First-principles data

When Al_Ir at the (111) intrinsic stacking fault in Ir [#225] is calculated with PBEsol on r²SCAN geometries (remark: not checked against measurements), the E_seg at the site nearest the fault plane, negative for binding is -0.299 eV.

When Si2 W1 [#139] (C11b structure, in uniaxial strain normal to (001), lateral lattice held) is calculated with r2SCAN, the relative change in volume ΔV/V_0 under 1.2% tensile strain is 1.2 %, the relative change in volume ΔV/V_0 under 3% tensile strain is 3.0 %, the relative change in volume ΔV/V_0 under 6% tensile strain is 6.0 % and the relative change in volume ΔV/V_0 under 9% tensile strain is 9.0 %.

When the gas-phase dissociative electron attachment e⁻ + GaMeF2 → GaMeF⁻ + F is calculated with CCSD(T)//ωB97X-D3(BJ) (remark: not checked against measurements), the thermochemical threshold at 0 K is 3.91 eV.

When the reaction O-H* + O-Zr(NEtMe)3* → (O)2Zr(NEtMe)2* + HNEtMe (later ligand exchange; following O-H* + Zr(NEtMe)4 → O-Zr(NEtMe)3* + HNEtMe; the grafted Zr is bonded to one O of the surface) on amorphous SiO2 surface with an OH density of 4.1 nm⁻² (1.45 nm² cell) is calculated with RPBE//r²SCAN+rVV10 (remark: not checked against measurements; one patch of a glass that a learned potential made), the reaction energy to the separated products at the best site found is -0.76 eV.

We ran LAK on r²SCAN geometries on a Ga atom (neighbours O at 1.82, 1.84, 1.85 and 1.85 Å; nearest metal Ga at 3.09 Å; 3.67 Å from the defect) at an O vacancy holding one H (charge 0; as H on metal; the missing O was bonded to 3 Ga; nearest metals Ga at 1.6 Å, Ga at 1.8 Å, Ga at 2.3 Å, Ga at 3.4 Å and Ga at 3.5 Å) in gallium zinc oxide (amorphous, 5 Ga per 1 Zn) (remark: not checked against measurements; a learned potential made the glass; the isotropic part lacks core polarization; this form is never the stable one in HSE06) and found that its a_iso for ⁶⁹Ga is 48.2 MHz, its principal ⁶⁹Ga hyperfine coupling constant of smallest magnitude is 45.6 MHz, its intermediate-magnitude ⁶⁹Ga A-tensor principal component is 45.9 MHz and its largest-magnitude ⁶⁹Ga A-tensor principal component is 53.2 MHz.

We ran scalar-relativistic r²SCAN on a pair of neutral Rb and Hg atoms in vacuum (lowest electronic state found, spin-unrestricted) and found that its net number of unpaired electrons at 1.4 Å is 1, its net number of unpaired electrons at 1.5 Å is 1, its net number of unpaired electrons at 1.6 Å is 1, its net number of unpaired electrons at 1.8 Å is 1, its net number of unpaired electrons at 2 Å is 1 and its net number of unpaired electrons at 2.2 Å is 1.

We ran r2SCAN on La on Si's site paired with interstitial Si in LaSi2 [I41/amd] (lowest such form found) and found that its relaxation volume in a 96-site supercell is 47.6 Å3, its net atomic charge of antisite La from Bader analysis is 0.89 e and its Bader charge of the Si interstitial is -0.64 e.

When C [#227] (under a constant hydrostatic pressure of 4 GPa, in tension along [111], other stresses relaxed, stress and strain counted from the hydrostatic state) is calculated with r2SCAN, the transverse strain along [1-10] at 13.2% tensile strain is -0.5 %, the transverse strain along [1-10] at 13.8% tensile strain is -0.6 %, the transverse strain along [1-10] at 14.4% tensile strain is -0.6 % and the transverse strain along [1-10] at 15% tensile strain is -0.7 %.

We ran rev-vdW-DF2 on r²SCAN+rVV10 geometries on one Pb atom on free-standing graphene with a six-atom hole (one ring) (remark: the same calculation in r2SCAN+rVV10 missed its lab check) and found that its E_b at the lowest-energy site, relative to the free atom (positive = bound) is 5.82 eV, its penetration transition-state energy vs. free atom is -5.83 eV, its energy relative to an adatom on the pristine sheet at its deepest site is -5.35 eV and its relative energy of the pass-through transition state (zero: adatom on pristine sheet) is -5.36 eV.

When an O atom (bonded to 1 Ga and 2 Zn; 3.23 Å from the defect) at an O vacancy holding one H (charge +1; as H on metal; the missing O was bonded to 1 In, 1 Ga and 1 Zn; nearest metals Ga at 1.9 Å, Zn at 2.3 Å, In at 2.6 Å, Zn at 3.0 Å and In at 3.5 Å) in amorphous 4:2:3 indium-gallium-zinc oxide is calculated with r2SCAN (remark: not checked against measurements; a learned potential made the glass; without the cell's charged background, about 0.2 eV higher per unit of positive charge; with the core hole its sign may differ), the O 1s binding energy shift in the initial-state approximation, relative to the O mean in the pristine film is -0.74 eV and the initial-state O 1s core-level binding energy shift relative to the same atom in the defect-free structure is 0.20 eV.

We ran optB88-vdW//rev-vdW-DF2 on the reaction 1/2 [CoCl2]2(g) + 3 SiH4(g) → CoSi2(s) + SiCl2(g) + 6 H2(g) (remark: this method missed its lab check, putting depositions too far uphill) and found that its E_elec(products) − E_elec(reactants) is -2.26 eV, its reaction Gibbs energy at 200 °C with all gaseous species at partial pressures of 1 bar is -4.13 eV, its reaction Gibbs energy at 300 °C with all gaseous species at partial pressures of 1 bar is -4.48 eV and its reaction Gibbs energy at 400 °C with all gaseous species at partial pressures of 1 bar is -4.84 eV.

When Ruddlesden-Popper Sr3Ti2O7 with 4 Sr replaced by Ba per 2 formula units (lowest arrangement found, stress-free, space group Fmm2, the ideal Ruddlesden-Popper cell's axes a ≤ b, single domain at 0 K and fixed strain) is calculated with r²SCAN+rVV10 with PBEsol's Born charges and ε∞ (remark: this method missed its lab check; functionals disagree over twofold along one direction; functionals disagree on whether it's polar; the cell is polar, so this may be a frozen ferroelectric's response), the Tr(ε_static)/3 is 118, the static dielectric tensor component ε_aa is 164, the static relative permittivity along the b axis is 164 and the c-axis static κ is 27.4.

When a pair of neutral Be and Sb atoms in vacuum (lowest electronic state found, positive if the Sb end is positive) is calculated with scalar-relativistic r²SCAN, the dipole moment at a separation of 0.4 Å is -0.81 D, the dipole moment at a separation of 0.45 Å is -1.01 D, the dipole moment at a separation of 0.5 Å is -0.97 D, the dipole moment at a separation of 0.6 Å is 0.07 D, the dipole moment at a separation of 0.7 Å is 0.25 D and the dipole moment at a separation of 0.8 Å is 0.52 D.

We ran RPBE//rev-vdW-DF2 on AlH(CH3)2_ads → AlH(CH3)_ads + CH3_ads on CuAl2(001) (θ phase, Al termination, 21.9 preadsorbed Cu/nm²) (1.46 nm² cell) (remark: the surface itself rearranges; a bond is so stretched that an adsorbate may be little more than its pieces; the layer rearranges into a lower form than its reference; an adsorbed state may be short-lived; the layer has a lower arrangement that the search missed; counts from the reactant's rearranged layer; the top may be too high, as its layer is in a higher form than the reactant's; the layer is metastable) and found that its reverse activation barrier from the separately adsorbed products is 0.21 eV.

We ran r2SCAN on an O atom (bonded to 2 In and 1 Ga; 3.93 Å from the defect) at an O vacancy (charge 0; the missing O was bonded to 1 In, 1 Ga and 1 Zn; nearest metals Ga at 1.4 Å, In at 1.8 Å, Zn at 2.4 Å, Zn at 3.2 Å and Zn at 3.3 Å) in amorphous 1:1:2 indium-gallium-zinc oxide (remark: not checked against measurements; a learned potential made the glass; with the core hole its sign may differ) and found that its O 1s binding energy shift in the initial-state approximation, relative to the O mean in the pristine film is -0.17 eV and its initial-state O 1s core-level binding energy shift relative to the same atom in the defect-free structure is -0.23 eV.

When interstitial B in beta-Si3N4 [P63/m] (charge +1, no free-carrier scattering, averaged over directions) is calculated with HSE06 (partly with r²SCAN force constants) + T-matrix and Boltzmann transport (remark: the same calculation in r2SCAN missed its lab check on dopants that give free carriers; the defect's scattering is probably a little low; this method makes the pure crystal's conductivity far too high; a defect's relative effect may be much too large), the defect density required to reduce the lattice thermal conductivity by 10% at room temperature is 8e+18 per cm³ and the defect density required to reduce the lattice thermal conductivity by 50% at room temperature is 1.2e+20 per cm³.

We ran detailed balance with unit sticking on optB88-vdW//rev-vdW-DF2 on HI/PtSi(011), Si-terminated, axes b < a < c (remark: the same calculation in rev-vdW-DF2 missed its lab check on binding energies; some starts fell apart, so it may be short-lived) and found that its log10 of the thermal desorption rate constant k_des in s⁻¹ at 200 °C is 11.2, its log10 of the thermal desorption rate constant k_des in s⁻¹ at 300 °C is 11.6 and its log10 of the thermal desorption rate constant k_des in s⁻¹ at 400 °C is 11.9.

We ran r2SCAN on a scandium-on-aluminum substitution (Sc_Al) in CsCl-type NiAl (remark: not checked against measurements) and found that its elastic dipole P, with P_ij = P δ_ij (positive for expansion of the host) is 8.2 eV.

We ran transition-state theory on RPBE with PBEsol's prefactor on an isolated Mo adatom at the B-type step (triangular microfacet) on Pt(111) (remark: the same calculation in r2SCAN+rVV10 missed its lab check on barriers; the adatom is metastable, as it's lower once it enters or rearranges the surface) and found that its step-down hop rate per path at 25 °C is 0.050 s⁻¹, its step-down hop rate per path at 100 °C is 34 s⁻¹, its step-down hop rate per path at 250 °C is 57000 s⁻¹ and its step-down hop rate per path at 400 °C is 3.5e+06 s⁻¹.

When an O atom (of a hydroxyl; neighbours In at 2.14 Å (which has 6 O), In at 2.17 Å (5 O); H at 0.967 Å; 0.97 Å from the defect) at interstitial H (charge +1; as a hydroxyl; nearest metals In at 2.6 Å, In at 2.7 Å, Ga at 3.0 Å, Ga at 3.1 Å and Zn at 3.1 Å) in amorphous InGaZnO4 of low density (5.24 g/cm³) is calculated with r2SCAN (remark: such values missed their lab check; a learned potential made the glass), the NQCC C_Q for ¹⁷O is -7.12 MHz and the η_Q is 0.18.

When a gadolinium-on-zirconium substitution (Gd_Zr) in Hf1 O4 Zr1 [#2] (an ordered alloy, with the pure elements as reservoirs) is calculated with rev-vdW-DF2 with HSE06 band edges (remark: the guest's 4f shell is frozen; not checked against measurements), the ΔH_f (E_F = E_VBM + E_g/2) is 1.22 eV and the most stable charge state with the Fermi level at midgap is -1 e.

We ran r2SCAN on an O-vacancy defect with NH added, near the a-Al2O3/a-InGaZnO4 heterointerface (6.4 Å into the amorphous InGaZnO4 from interface 1) (remark: one site in one model; the defect moves or rebonds away from this site; a lower structure may be missing; not checked against measurements) and found that its binding energy relative to an isolated NH radical (positive if bound) with the Fermi level at the conduction band minimum of amorphous InGaZnO4 is 2.42 eV.

When one Ir atom on free-standing monolayer 1T-ZrS2 with two S vacancies, one in each face and as close as they can be (at the transition state for passing through) is calculated with r²SCAN+rVV10, the normal distance to the central plane of the 2D layer is 0.23 angstrom, the Bader charge of Ir is -1.03 e, the minimum Ir–Zr distance is 2.43 angstrom, the minimum Ir–S distance is 2.51 angstrom and the energy cost of deforming the sheet is 0.87 eV.

We ran RPBE//rev-vdW-DF2 on the elementary step *TiBr4 → *TiBr3 + *Br on the Si/Ti-terminated (131) facet of TiSi2 (C54 structure, a < b < c) (remark: this method puts whole depositions too far uphill) and found that its energy of reaction with all species adsorbed separately is -1.28 eV.

We ran B3LYP-D4/C-PCM on the aqueous cleavage of the Si-O bond of SiH-O at a corner of the cage Si4O6, whose other corners bear H (a cluster model of hydrogen silsesquioxane) by acid hydrolysis with H3O⁺ (3 further explicit waters, etchant at 1 mol/L, associative path) (remark: this method missed its lab check; probably too high, as the hydronium must stay beside the bond) and found that its increase in Gibbs energy at 25 °C across the pair of points setting the barrier in ωB97M-V is 59.0 kJ mol⁻¹.

We ran TASK on V_N near the Si2N2O/Si(001) interface (0.4 Å into the Si from interface 2, at a site bonded to 3 Si) (remark: one site in one model; a metastable level in HSE06; the same calculation in HSE06 missed its lab check) and found that its thermodynamic transition level ε(0/-1) relative to the Si valence band maximum is 0.89 eV.

We ran r2SCAN on an In atom (bonded to 5 O at 2.09 to 2.26 Å) in amorphous In-Ga-Zn oxide (In:Ga:Zn = 10:1:1) (defect-free, quenched sample 2) (remark: such values missed their lab check, which had only other elements; a learned potential made the glass) and found that its ¹¹⁵In C_Q is 334 MHz and its η_Q is 0.82.

When an O atom (bonded to 2 In and 2 Zn; 3.78 Å from the defect) at an O vacancy (charge 0; the missing O was bonded to 1 In and 3 Zn; nearest metals In at 1.5 Å, Zn at 1.5 Å, Zn at 2.4 Å, Zn at 2.9 Å and In at 3.5 Å) in amorphous 5:1:6 indium-gallium-zinc oxide is calculated with r2SCAN (remark: such values missed their lab check; a learned potential made the glass; it may ionize in a larger cell), the NQCC C_Q for ¹⁷O is -3.59 MHz and the η_Q is 0.20.

When the aqueous equilibrium [WO3(OH)]⁻ + C2H2O4 ⇌ [WO2(C2O4)(OH)(H2O)]⁻ (ligand, in any protonation state: oxalate) is calculated with r²SCAN-D4/SMD//B3LYP-D4 with no outer waters (remark: not checked against measurements, and ωB97M-V/SMD's mean absolute error on binding constants is 8.1 log units), the log K value for the reaction at 25 °C is 10.7.

When the gas-phase reaction MoO2Cl2(NH2Me) → MoO2Cl2 + MeNH2 is calculated with ωB97M(2)//PBE0-D3(BJ) (remark: this method missed its lab check), the bond dissociation energy at 298 K (as an enthalpy) is 88.3 kJ mol⁻¹.

When gaseous Mo(tBu)Cl5 (name: (tert-butyl)pentachloromolybdenum) is calculated with ωB97M-V//ωB97X-D3(BJ) (remark: not checked against measurements; the neutral has a lower form), the IP_vert is 9.36 eV, the adiabatic ionization energy (rearranged cation) is 6.11 eV and the vertical first electron affinity is 3.98 eV.

When AlH2Cp adsorbed on Al/Ir-terminated IrAl(110) is calculated with optB88-vdW//rev-vdW-DF2 (remark: the same calculation in rev-vdW-DF2 missed its lab check; a bond is so stretched that an adsorbate may be little more than its pieces), the formation energy (against AlH2Cp(g)) is -3.70 eV and the formation energy E_f with respect to solid aluminum and gaseous CH4 and H2 is 2.70 eV.